Simulation summary

Task: estimate the vdW-DF2 result for pyrrole adsorbed on bare θ-TaN(0001), ending in Ta (coverage 1.12 per nm², intact) (remark: the same calculation in r2SCAN+rVV10 missed its lab check; the surface is metastable, as it has a lower form).
Answer: electronic adsorption energy ΔE_ads, exothermic negative -1.69 eV

Task: estimate the rev-vdW-DF2 result for MoI₄ on the Si-terminated (110) surface of Mo₃Si (remark: this method missed its lab check).
Answer: adsorbate binding energy (negative = attractive) -4.06 eV and ΔEf (vs. Mo(s), HI(g), H₂(g)) -5.00 eV

Q: What does RPBE//rev-vdW-DF2 give for NO adsorbed on Si-terminated C54-TiSi2(111) (remark: the same calculation in rev-vdW-DF2 missed its lab check)?
A: The adsorbate binding energy (negative = attractive) is -1.69 eV and the formation energy relative to NH₃(g), H₂O(g) and H₂(g) is 2.41 eV.

Task: estimate the rev-vdW-DF2 result for adsorbed NiI₂ on Ni(111) (remark: this method missed its lab check).
Answer: adsorbate binding energy (negative = attractive) -4.16 eV and ΔEf (vs. Ni(s), HI(g), H₂(g)) -3.27 eV

Task: estimate the r2SCAN+rVV10 result for GaEt3 adsorbed on Si(100)-(2×1), with one H on each dimer atom (coverage 0.85 per nm², intact) (remark: not checked against measurements).
Answer: electronic adsorption energy ΔE_ads, exothermic negative -0.62 eV

Task: estimate the rev-vdW-DF2 result for SiH₂Cl₂ adsorbed on Ni-terminated δ-Ni₂Si(100) (axes b < a < c) (remark: this method missed its lab check).
Answer: adsorbate binding energy (negative = attractive) -1.85 eV and formation energy relative to HCl(g), SiH₄(g) and H₂(g) -3.44 eV

Q: What does HSE06-D3//r2SCAN+rVV10 give for 4-methylamino-3-penten-2-one adsorbed on α-cristobalite SiO2(101) with 4.9 single silanols per nm² (coverage 0.61 per nm², intact) (remark: the same calculation in r2SCAN+rVV10 missed its lab check)?
A: The electronic adsorption energy ΔE_ads, exothermic negative is -1.26 eV.

Q: What does rev-vdW-DF2//r2SCAN+rVV10 give for W(CO)6 adsorbed on bare monoclinic ZrO2(-111) (coverage 0.75 per nm², intact) (remark: not checked against measurements)?
A: The electronic adsorption energy ΔE_ads, exothermic negative is -1.04 eV.

Q: What does ωB97M-V//r2SCAN+rVV10 give for InMe3 adsorbed on a free monolayer of MoS2, with one top S in 16 missing (coverage 0.72 per nm², intact) (remark: not checked against measurements)?
A: The electronic adsorption energy ΔE_ads, exothermic negative is -0.73 eV.

Task: estimate the rev-vdW-DF2 result for W(110) with adsorbed NbCl₅ and no other surface species or termination layer (coverage 0.88 per nm², intact) (remark: the same calculation in r2SCAN+rVV10 missed its lab check; at best metastable, as a reacted form is lower in r2SCAN+rVV10).
Answer: electronic adsorption energy ΔE_ads, exothermic negative -4.32 eV

Q: What does r2SCAN+rVV10 give for trifluoroacetylacetone (enol) adsorbed on TiN(111), with a full layer of NH in the places of the next N (coverage 1.08 per nm², intact) (remark: not checked against measurements; an idealized termination)?
A: The electronic adsorption energy ΔE_ads, exothermic negative is -0.71 eV.

Task: estimate the optB88-vdW//rev-vdW-DF2 result for SiCl3I adsorbed on Si-terminated NiSi2(111) (remark: the same calculation in rev-vdW-DF2 missed its lab check).
Answer: adsorbate binding energy (negative = attractive) -0.62 eV and E_form using HCl, SiH₄, HI and H₂ gases as references -3.71 eV

Q: What does HSE06-D3//r2SCAN+rVV10 give for Hf(NMe2)4 adsorbed on chlorinated monoclinic HfO2(-111), with 2.3 terminal Cl and 6.9 bridging Cl per nm² (coverage 0.76 per nm², intact) (remark: not checked against measurements)?
A: The electronic adsorption energy ΔE_ads, exothermic negative is -0.90 eV.

Task: estimate the ωB97M-V//r2SCAN+rVV10 result for adsorbed NH₃ on a fluorinated α-Al₂O₃ (0001) surface carrying 15.3 bridging F atoms per nm² (coverage 0.73 per nm², intact) (remark: not checked against measurements).
Answer: electronic adsorption energy ΔE_ads, exothermic negative -0.20 eV

Q: What does r2SCAN+rVV10//rev-vdW-DF2 give for adsorbed Al(CH₃)₂F on Rh(211) (remark: the same calculation in rev-vdW-DF2 missed its lab check; some starts fell apart, so it may be short-lived; the slab's lower magnetic state isn't used)?
A: The adsorbate binding energy (negative = attractive) is -2.77 eV and the reaction energy to form it from solid aluminum and gaseous CH₄, HF and H₂ is -2.77 eV.

Q: What does rev-vdW-DF2 give for Zn(iPr)2 adsorbed on bare Cu(111) (coverage 0.67 per nm², intact) (remark: the same calculation in r2SCAN+rVV10 missed its lab check; at best metastable, as a reacted form is lower in r2SCAN+rVV10)?
A: The electronic adsorption energy ΔE_ads, exothermic negative is -1.05 eV.

Q: What does RPBE-D3//r2SCAN+rVV10 give for SiCl₄ on unpassivated GaSb(110) (coverage 0.63 per nm², intact) (remark: the same calculation in r2SCAN+rVV10 missed its lab check)?
A: The electronic adsorption energy ΔE_ads, exothermic negative is -0.38 eV.

Task: estimate the vdW-DF2 result for Si(OEt)4 adsorbed on Ru(0001), with a full layer of H in fcc hollows (coverage 0.99 per nm², intact) (remark: not checked against measurements).
Answer: electronic adsorption energy ΔE_ads, exothermic negative -0.80 eV

Q: What does optB88-vdW//rev-vdW-DF2 give for CH3CHNCH3 adsorbed on Ru/Si-terminated CsCl-type RuSi(110) (remark: the same calculation in rev-vdW-DF2 missed its lab check)?
A: The adsorbate binding energy (negative = attractive) is -1.12 eV and the formation energy relative to CH₄(g), NH₃(g) and H₂(g) is 2.29 eV.

Task: estimate the RPBE//rev-vdW-DF2 result for CH₃ adsorbed on the Si-terminated CoSi₂(111) surface precovered with 16.1 Si atoms/nm² (1.12 nm² cell) (remark: the same calculation in rev-vdW-DF2 missed its lab check on clean surfaces).
Answer: adsorbate binding energy (negative = attractive) -2.35 eV and coverage-induced change in adsorption energy from the clean surface (positive if weaker) -0.45 eV

Task: estimate the r2SCAN+rVV10 result for AlCl₃/fluorinated rutile-SnO₂(110) (F_t 4.7 nm⁻², F_br 4.7 nm⁻²) (coverage 0.78 per nm², intact) (remark: not checked against measurements; the gap nearly closes, so it's sensitive to the cell and method; depends on the slab's thickness; counts from the monomer, though the vapour can be largely dimers; at best metastable, as a reacted form is lower in r2SCAN+rVV10).
Answer: electronic adsorption energy ΔE_ads, exothermic negative -1.31 eV

Q: What does optB88-vdW//rev-vdW-DF2 give for adsorbed BHCl₂ on Mo(321) (remark: the same calculation in rev-vdW-DF2 missed its lab check; some starts fell apart, so it may be short-lived)?
A: The adsorbate binding energy (negative = attractive) is -2.40 eV and the formation energy relative to HCl(g), BH₃(g) and H₂(g) is -4.19 eV.

Task: estimate the r2SCAN+rVV10 result for atomic F adsorbed on fluorinated anatase TiO2(001), with 4.7 terminal F per nm² (coverage 0.78 per nm²) (remark: not checked against measurements; distant slab atoms move, so it may depend on the cell's size; the real surface's reconstruction is left out).
Answer: electronic adsorption energy ΔE_ads, exothermic negative -2.06 eV and adsorption energy E_ads, with ½ E(F₂) as the adsorbate reference -1.19 eV

Task: estimate the r2SCAN+rVV10//rev-vdW-DF2 result for C₂H₄ adsorbed at the Al-terminated γ-TiAl(110) surface (remark: the same calculation in rev-vdW-DF2 missed its lab check; the slab's lower magnetic state isn't used).
Answer: adsorbate binding energy (negative = attractive) -0.42 eV and formation energy w.r.t. CH₄(g) + H₂(g) 2.20 eV

Q: What does r2SCAN+rVV10 give for AlMe2Cl adsorbed on Si0.5Ge0.5(100)-(2×1), with one Cl on each dimer atom (coverage 0.82 per nm², intact) (remark: not checked against measurements; one random arrangement of the alloy; counts from the monomer, though the vapour can be largely dimers; at best metastable, as a reacted form is lower in r2SCAN+rVV10)?
A: The electronic adsorption energy ΔE_ads, exothermic negative is -0.52 eV.

Q: What does ωB97M-V//r2SCAN+rVV10 give for MoO₂Cl₂ on unpassivated AlN(101̄0) (coverage 1.08 per nm², intact) (remark: not checked against measurements; partly dissociated, with a bond stretched by over 18%; at best metastable, as a reacted form is lower in r2SCAN+rVV10)?
A: The electronic adsorption energy ΔE_ads, exothermic negative is -4.51 eV.

Q: What does rev-vdW-DF2//r2SCAN+rVV10 give for ZrCl4 adsorbed on bare bixbyite In2O3(111) (coverage 0.56 per nm², intact) (remark: not checked against measurements; partly dissociated, with a bond stretched by over 18%; at best metastable, as a reacted form is lower in r2SCAN+rVV10)?
A: The electronic adsorption energy ΔE_ads, exothermic negative is -2.38 eV.

Q: What does RPBE//rev-vdW-DF2 give for Al(dmap)I2 adsorbed on Al-terminated θ-CuAl2(001) (dmap: 1-dimethylamino-2-propoxide) (remark: the same calculation in rev-vdW-DF2 missed its lab check; some starts fell apart, so it may be short-lived)?
A: The adsorbate binding energy (negative = attractive) is -0.63 eV and the formation energy (against Al(s), CH4(g), H2O(g), NH3(g), HI(g) and H2(g)) is 1.75 eV.

Task: estimate the rev-vdW-DF2//r2SCAN+rVV10 result for H₂ on an a-InGaZnO₄ surface with an OH density of 6.9 nm⁻² (coverage 0.86 per nm², intact) (remark: not checked against measurements; one small patch, and a learned potential made the glass; the surface is metastable, as it has a lower form).
Answer: electronic adsorption energy ΔE_ads, exothermic negative -0.11 eV

Q: What does RPBE give for atomic H adsorbed on Ir(111), with a quarter layer of O in fcc hollows (2×2) (coverage 0.98 per nm²) (remark: not checked against measurements)?
A: The electronic adsorption energy ΔE_ads, exothermic negative is -2.64 eV and the adsorption energy E_ads, with ½ E(H₂) as the adsorbate reference is -0.35 eV.

Q: What does ωB97M-V//r2SCAN+rVV10 give for HfCl₄ adsorbed on GaN(0001) with 3/4 ML F (three F per four top Ga atoms) (coverage 0.95 per nm², intact) (remark: not checked against measurements; the slab has an unscreened polarization field; a bond of the surface opens)?
A: The electronic adsorption energy ΔE_ads, exothermic negative is -3.12 eV.

Task: estimate the RPBE-D3//r2SCAN+rVV10 result for Ta(NMe2)5 adsorbed on bare bixbyite Y2O3(111) (coverage 0.52 per nm², intact) (remark: not checked against measurements).
Answer: electronic adsorption energy ΔE_ads, exothermic negative -1.85 eV